Simulation summary

According to optB86b-vdW on r2SCAN geometries, dissolved Ag in TiSi (Pnma) (rich limits set by the pure elements or spontaneous vacancies, ignoring other compounds) (remark: the same calculation in r2SCAN missed its lab check; this route is in doubt) has an equilibrium activation energy Q for diffusion via Si vacancies in the Ti-rich limit, measured from its lowest-energy site of 4.05 eV and an equilibrium activation energy for diffusion by the Si vacancy mechanism, relative to its most stable site (Si-rich limit) of 6.24 eV.
According to optB86b-vdW on r2SCAN geometries, Bi dissolved in TiSi$_2$ (titanium disilicide) (Fddd) (chemical potentials bounded by the elemental phases or spontaneous vacancy formation, competing compounds not considered) (remark: the same calculation in r2SCAN missed its lab check) has an equilibrium activation energy Q for diffusion via Si vacancies in the Ti-rich limit, measured from its lowest-energy site of 2.12 eV and an equilibrium activation energy for diffusion by the Si vacancy mechanism, relative to its most stable site (Si-rich limit) of 2.95 eV.
According to PBEsol on r2SCAN geometries, dissolved Cd in CoSi2 (Fm-3m) (rich limits set by the pure elements or spontaneous vacancies, ignoring other compounds) (remark: the same calculation in r2SCAN missed its lab check; this route is in doubt) has an equilibrium activation energy Q for diffusion via Si vacancies in the Co-rich limit, measured from its lowest-energy site of 2.35 eV and an equilibrium activation energy for diffusion by the Si vacancy mechanism, relative to its most stable site (Si-rich limit) of 3.69 eV.
At the PBEsol on r2SCAN geometries level, Al dissolved in RuSi (ruthenium monosilicide) (Pm$\bar{3}$m) (chemical potentials bounded by the elemental phases or spontaneous vacancy formation, competing compounds not considered) (remark: the same calculation in r2SCAN missed its lab check) shows an equilibrium activation energy Q for diffusion via Si vacancies in the Ru-rich limit, measured from its lowest-energy site of 2.64 eV and an equilibrium activation energy for diffusion by the Si vacancy mechanism, relative to its most stable site (Si-rich limit) of 3.56 eV.
According to optB86b-vdW on r2SCAN geometries, Bi dissolved in IrSi (iridium monosilicide) (Pnma) (chemical potentials bounded by the elemental phases or spontaneous vacancy formation, competing compounds not considered) (remark: the same calculation in r2SCAN missed its lab check; this route is in doubt) has an equilibrium activation energy Q for diffusion via Si vacancies in the Ir-rich limit, measured from its lowest-energy site of 3.06 eV and an equilibrium activation energy for diffusion by the Si vacancy mechanism, relative to its most stable site (Si-rich limit) of 4.52 eV.
According to PBEsol on r2SCAN geometries, Ir dissolved in NbSi$_2$ (niobium disilicide) (P6$_2$22) (chemical potentials bounded by the elemental phases or spontaneous vacancy formation, competing compounds not considered) (remark: the same calculation in r2SCAN missed its lab check) has an equilibrium activation energy Q for diffusion via Si vacancies in the Nb-rich limit, measured from its lowest-energy site of 2.22 eV and an equilibrium activation energy for diffusion by the Si vacancy mechanism, relative to its most stable site (Si-rich limit) of 5.53 eV.
According to RPBE on r2SCAN geometries, Ge dissolved in WSi$_2$ (tungsten disilicide) (I4/mmm) (chemical potentials bounded by the elemental phases or spontaneous vacancy formation, competing compounds not considered) (remark: the same calculation in r2SCAN missed its lab check; may not be converged with the cell's size; this route is in doubt) has an equilibrium activation energy Q for diffusion via Si vacancies in the W-rich limit, measured from its lowest-energy site of 1.89 eV and an equilibrium activation energy for diffusion by the Si vacancy mechanism, relative to its most stable site (Si-rich limit) of 2.35 eV.